{"formula": "free-standing rhombohedral (R3) HfO2(111) slab with 5 cation layers", "case": "indexing cell: 5.1 × 5.1 × 5.1 Å, positive face: added F⁻, negative face: F replacing O, coverage per face: 1 per 44 Å² cell", "xc": "r2SCAN+rVV10", "remark": "the same calculation in HSE06 missed its lab check; it may have no barrier to the lower form; only metastable; the k-mesh can miss a band edge", "depth of the bulk valence band maximum below the vacuum level of the positive polar face [eV]": 7.95, "IE from the bulk valence band edge (P⁻ face) [eV]": 7.40}